Computed values

When InMnTa2 (space group P4/mmm, #123) is calculated with vdW-DF2, the lowest optical phonon at the zone centre (negative if imaginary) is 58.42 cm⁻¹.
We ran r²SCAN on CuCaO2 (space group Cmmm, #65) (at 8 GPa) and found that its volume is 11.0 Å³ per atom.
When FeLuKCl6 (space group P312, #149) is calculated with HSE, the largest spin moment on one atom is 3.664 μB.
When AlHfMg2 (space group P4/mmm, #123) (same cell size and shape as Mg2HfIn) is calculated with HSE, the density of states within about 0.2 eV of the Fermi level is 0.330 states/eV per atom and the mean Fermi velocity is 6.632 10⁵ m/s.
When Zr2Sc2Se3S3 (space group Pm, #6) is calculated with r²SCAN (remark: doubtful), the density of states within about 0.2 eV of the Fermi level is 0.266 states/eV per atom.
When HfTaS2Se2 (space group C2/m) is calculated with OFR2, the theoretical band gap is 0.00 eV.
We ran HSE on FeLuNO (space group P4/mmm, #123) (90° spin spiral) (remark: doubtful: the cells may be in different spin or electronic states, so their differences needn't come from the stated change) and found that its energy relative to the parallel start is 169.0 meV per Fe atom.
We ran GGA-PBEsol on In2Ba3O6 (space group I4/mmm, #139) and found that its electron effective mass is 0.31 electron masses.
When Al12W2NbTi (space group Pmmm, #47) is calculated with GGA-PBEsol, the elastic Debye temperature is 553.7 K.
When CrZr2HfN4 (space group C2, #5) is calculated with MACE-MPA-0 (machine-learned potential), the bulk modulus is 232 GPa.
When FeScO3 (space group P4mm, #99) is calculated with r2SCAN+rVV10, the electron effective mass is 4.01 electron masses.
When Pt3RuZr2Si4 (space group P-4m2, #115) (at 10 GPa) is calculated with r²SCAN, the change in volume is -4.447 %.
We ran HSE on Hg2PbZn3S6 (space group P1, #1) (same cell size and shape as Zn3CdHg2S6) and found that its theoretical smallest direct gap is 2.222 eV, its shear modulus (Hill average) is 13.53 GPa, its Young's modulus (Hill average) is 38.28 GPa, its Poisson's ratio (Hill average) is 0.415, its longitudinal speed of sound in a polycrystal is 3.906 km/s and its transverse speed of sound in a polycrystal is 1.491 km/s.
When HfScNO2 (space group I212121, #24) is calculated with r²SCAN, the volume is 12.2 Å³ per atom.
When CuSrBaAsO (space group Cm, #8) is calculated with GGA-PBEsol (remark: doubtful: a label or description may not fit the structure that was computed), the theoretical band gap is 0.44 eV.
When PdScLiGe (space group P4222, #93) is calculated with GGA-PBEsol, the density of states within about 0.4 eV of the Fermi level is 0.516 states/eV per atom and the energy relative to the F-43m order is 303.5 meV/atom.